Computed values

According to hybrid DFT (HSE06), a random alloy of Ba2Y0.25Tm0.75RuO6 [Fm-3m] (remark: 4f levels left out) has a theoretical band gap of 2.17 eV. At the r2SCAN+rVV10 level, Sn2SeS3 [Pmn21] shows a formation enthalpy of -0.49 eV/atom.